First-principles data

Q: What does GGA-PBEsol give for a (11-20)-oriented surface of TaNbN (P3m1, #156) (4.7 Å slab)?
A: The D(E) averaged from about 0.2 eV below to about 0.2 eV above E_F is 0.761 states/eV per atom.

Task: estimate the GGA-PBE result for a (001) film of Ag (about 12 Å thick).
Answer: D(E) averaged from about 0.2 eV below to about 0.2 eV above E_F 0.252 states/eV per atom

Task: estimate the GGA-PBEsol result for BaSb2 (C2/m, #12).
Answer: D(E) averaged from about 0.2 eV below to about 0.2 eV above E_F 0.272 states/eV per atom and Fermi velocity averaged over the Fermi surface 5.345 10⁵ m/s

Q: What does WC give for a (10-10)-oriented surface of CuAl3 (P-3m1, #164) (9.7 Å slab)?
A: The D(E) averaged from about 0.2 eV below to about 0.2 eV above E_F is 0.316 states/eV per atom.

Task: estimate the MS2 result for a (0001) surface slab of Rh (rhodium) (approximately 11 Å thick, with Pd on the outermost Rh sites).
Answer: D(E) averaged from about 0.2 eV below to about 0.2 eV above E_F 1.851 states/eV per atom

Q: What does GGA-PBEsol give for MoFe2B4 (Immm, #71)?
A: The D(E) averaged from about 0.2 eV below to about 0.2 eV above E_F is 0.527 states/eV per atom, the spin polarization near E_F is -61.97 % and the maximum local spin moment is 0.671 μB.

Q: What does GGA-PBE give for BaTaS3 (P63/mmc, #194)?
A: The D(E) averaged from about 0.2 eV below to about 0.2 eV above E_F is 0.263 states/eV per atom.

Task: estimate the GGA-PBEsol result for the (11-20) surface of ScCu2N2I (P-6m2) (6.5 Å film).
Answer: D(E) averaged from about 0.2 eV below to about 0.2 eV above E_F 0.633 states/eV per atom